[r2SCAN+rVV10] amorphous SiCN:H with a hydrogen content of 21 at.% (simulation cell Si46N32C26H28), reaction Si-C + HF → Si-F + H-C of one molecule with one Si-C bond, for one 1.91 Å Si–C bond selected for low product energy, attacked Si coordinated by 2 N and 2 C, leaving C by 1 H and 3 Si, at 84°, 114° and 122° to the breaking bond (remark: the glass is a bond-switching model; this glass's gap and easiest reactions may be those of defects): ZPVE contribution to the reactant-complex energy (w.r.t. the infinitely separated molecule and glass) = 0.05 eV, zero-point correction to E_TS, with the free gas and the empty glass as reference = -0.04 eV, change in zero-point energy on reaction (from the free molecule and the empty glass) = 0.15 eV
[r2SCAN+rVV10] amorphous SiO2, reaction Si-O + HF → Si-F + H-O of one molecule with one Si-O bond, at one 1.63 Å bond picked as typical, with the attacked Si bonded to 4 O, and the leaving O to 2 Si at an angle of 126° to the bond (remark: a learned potential made the glass): ZPVE contribution to the reactant-complex energy (w.r.t. the infinitely separated molecule and glass) = 0.07 eV, change in zero-point energy on reaction (from the free molecule and the empty glass) = 0.11 eV
[r2SCAN+rVV10] HfO2 (amorphous), reaction Hf-O + H2 → Hf-H + H-O of one molecule with one Hf-O bond, local geometry of one site selected for a low transition state: Hf–O 1.92 Å, Hf–O–Hf 113°, 7 O nearest neighbours at the attacked Hf, 2 Hf at the leaving O (remark: a learned potential made the glass): ZPVE contribution to the reactant-complex energy (w.r.t. the infinitely separated molecule and glass) = 0.15 eV
[r2SCAN+rVV10] hydrogenated amorphous silicon carbide (a-SiC:H, 42 at.% H, Si40C44H60 cell), reaction Si-H + HCl → Si-Cl + H2 of one molecule with one Si-H bond, for one representative 1.48 Å bond, attacked Si with Si–H 1.48 Å and Si–C 1.85, 1.87 and 1.89 Å, leaving H bonded to 1 Si (remark: the glass is a bond-switching model): ZPVE contribution to the reactant-complex energy (w.r.t. the infinitely separated molecule and glass) = 0.05 eV, zero-point correction to E_TS, with the free gas and the empty glass as reference = 0.05 eV, ZPE correction to the reaction energy (relative to the free gas and the empty glass, by-product removed to the gas phase) = -0.10 eV